Simulation summary

r2SCAN+U+rVV10 predicts that Tl3VI6 (R3, rhombohedral) (remark: the magnetic order is undecided) has a largest local moment of 2.01 μ_B, a volume magnetization μ_0M of 0.06 T and an energy of the lowest non-ferromagnetic order relative to the ferromagnetic state of 0.0 meV per magnetic atom.
r2SCAN+U gives Li5V3O8 (C2/m, monoclinic) a largest local moment of 1.32 μ_B, a volume magnetization μ_0M of 0.00 T and an energy of the lowest non-ferromagnetic order relative to the ferromagnetic state of -16 meV per magnetic atom.
r2SCAN gives Mn3Pt5Cu2 (P4/m) a largest local moment of 4.03 μ_B, a volume magnetization μ_0M of 0.00 T, a modulus of the electron spin polarization P(E_F) of 0.0 % and an energy of the lowest non-ferromagnetic order relative to the ferromagnetic state of -131.4 meV per magnetic atom.
r2SCAN+U gives Co2(PO4)F (C2/m, monoclinic) a largest local moment of 2.63 μ_B, a volume magnetization μ_0M of 0.00 T and an energy of the lowest non-ferromagnetic order relative to the ferromagnetic state of -8 meV per magnetic atom.
PBE gives Co4NiPt (P-6, hexagonal) a largest local moment of 1.81 μ_B, a volume magnetization μ_0M of 1.31 T, a modulus of the electron spin polarization P(E_F) of 64 % and an energy of the lowest non-ferromagnetic order relative to the ferromagnetic state of 141 meV per magnetic atom.
r2SCAN predicts that Np2Se4S (P42/nmc) (remark: the magnetic order is undecided) has a largest local moment of 3.46 μ_B, a volume magnetization μ_0M of 0.51 T, a modulus of the electron spin polarization P(E_F) of 88 % and an energy of the lowest non-ferromagnetic order relative to the ferromagnetic state of 4 meV per magnetic atom.
r2SCAN+U predicts that CoHfF6 (P312, trigonal) (remark: the magnetic order is undecided) has a largest local moment of 2.66 μ_B, a volume magnetization μ_0M of 0.00 T and an energy of the lowest non-ferromagnetic order relative to the ferromagnetic state of 0.0 meV per magnetic atom.
r2SCAN+rVV10 gives KGdSiTe4 (P21, monoclinic) (remark: the magnetic order is undecided) a largest local moment of 7.05 μ_B, a volume magnetization μ_0M of 0.34 T and an energy of the lowest non-ferromagnetic order relative to the ferromagnetic state of 0.0 meV per magnetic atom.
r2SCAN gives Ba5Mn6C2P6 (Pm, monoclinic) a largest local moment of 3.69 μ_B, a volume magnetization μ_0M of 0.00 T, a modulus of the electron spin polarization P(E_F) of 1 % and an energy of the lowest non-ferromagnetic order relative to the ferromagnetic state of -460 meV per magnetic atom.
r2SCAN gives WCoSn (F-43m, cubic) a largest local moment of 0.49 μ_B, a volume magnetization μ_0M of 0.23 T, a modulus of the electron spin polarization P(E_F) of 98 % and an energy of the lowest non-ferromagnetic order relative to the ferromagnetic state of 27 meV per magnetic atom.
r2SCAN+U gives K2CoTiO4 (I-4, tetragonal) a largest local moment of 2.48 μ_B, a volume magnetization μ_0M of 0.00 T and an energy of the lowest non-ferromagnetic order relative to the ferromagnetic state of -3 meV per magnetic atom.
r2SCAN predicts that FeRuOsGa (F-43m, cubic) has a largest local moment of 3.04 μ_B, a volume magnetization μ_0M of 0.00 T, a modulus of the electron spin polarization P(E_F) of 0.0 % and an energy of the lowest non-ferromagnetic order relative to the ferromagnetic state of -34.3 meV per magnetic atom.
r2SCAN+U predicts that FeTiNbO6 (Pna21, orthorhombic) has a largest local moment of 3.93 μ_B, a volume magnetization μ_0M of 0.00 T and an energy of the lowest non-ferromagnetic order relative to the ferromagnetic state of -0.8 meV per magnetic atom.
r2SCAN+U predicts that BeMn2O4 (Pnma) has a largest local moment of 3.32 μ_B, a volume magnetization μ_0M of 0.00 T and an energy of the lowest non-ferromagnetic order relative to the ferromagnetic state of -49 meV per magnetic atom.
r2SCAN+U predicts that FeScO2(OH)2 (Fdd2, orthorhombic) has a largest local moment of 3.98 μ_B, a volume magnetization μ_0M of 0.00 T and an energy of the lowest non-ferromagnetic order relative to the ferromagnetic state of -116 meV per magnetic atom.
r2SCAN predicts that Na3Cd2OsO6 (C2/m, monoclinic) has a largest local moment of 1.42 μ_B, a volume magnetization μ_0M of 0.00 T and an energy of the lowest non-ferromagnetic order relative to the ferromagnetic state of -51 meV per magnetic atom.